| Crystal | Space group | Functional | θD^el [K] |
|---|---|---|---|
| Ca4CdO5 | Immm | MACE-MPA-0 (machine-learned potential) | 544.9 |